## lone palladium adatom on otherwise adsorbate-free β-Mo$_2$N(001)
transition-state theory on r2SCAN+rVV10 with rev-vdW-DF2's prefactor results
remark: this method missed its lab check on barriers; the slab's magnetism may be an artefact
rate per path of hopping in the second easiest direction (25 °C): 1.1e-10 s⁻¹
rate per path of hopping in the second easiest direction (100 °C): 3.4e-06 s⁻¹
rate per path of hopping in the second easiest direction (250 °C): 0.46 s⁻¹
rate per path of hopping in the second easiest direction (400 °C): 320 s⁻¹

## B monomer on Ru(10$\bar{1}$0)
transition-state theory on PBEsol results
remark: the same calculation in r2SCAN+rVV10 missed its lab check on barriers
rate per path of hopping in the second easiest direction (25 °C): 5.4e-07 s⁻¹
rate per path of hopping in the second easiest direction (100 °C): 0.0038 s⁻¹
rate per path of hopping in the second easiest direction (250 °C): 95 s⁻¹
rate per path of hopping in the second easiest direction (400 °C): 26000 s⁻¹

## Ni monomer on Al(110)
transition-state theory on r2SCAN+rVV10 results
remark: this method missed its lab check on barriers; the adatom is metastable, as it's lower once it enters or rearranges the surface
rate per path of hopping in the second easiest direction (25 °C): 1.1e-14 s⁻¹
rate per path of hopping in the second easiest direction (100 °C): 2.2e-09 s⁻¹
rate per path of hopping in the second easiest direction (250 °C): 0.0026 s⁻¹
rate per path of hopping in the second easiest direction (400 °C): 6.2 s⁻¹

## Ga monomer on W(100)
transition-state theory on PBEsol with r2SCAN+rVV10's prefactor results
remark: the same calculation in r2SCAN+rVV10 missed its lab check on barriers
rate per path of hopping in the second easiest direction (25 °C): 2.3e-14 s⁻¹
rate per path of hopping in the second easiest direction (100 °C): 4.5e-09 s⁻¹
rate per path of hopping in the second easiest direction (250 °C): 0.0049 s⁻¹
rate per path of hopping in the second easiest direction (400 °C): 11 s⁻¹